Q: What does transition-state theory on PBEsol with r2SCAN+rVV10's prefactor give for one adsorbed Ag atom at an A-type step (square, {100}-like step face) on Ag(111) (remark: the same calculation in r2SCAN+rVV10 missed its lab check on barriers)?
A: The hopping rate per path for step descent at 25 °C is 13000 s⁻¹, the hopping rate per path for step descent at 100 °C is 550000 s⁻¹, the hopping rate per path for step descent at 250 °C is 3.8e+07 s⁻¹ and the hopping rate per path for step descent at 400 °C is 3.9e+08 s⁻¹.